Calculated properties

monoclinic GaAlBN3 [Cc], neutral B vacancy defect (Vac(B)), 36-atom supercell, elemental reference states / optPBE-vdW (remark: doubtful: it includes the strain energy of another functional's geometry) / E_form: 7.68 eV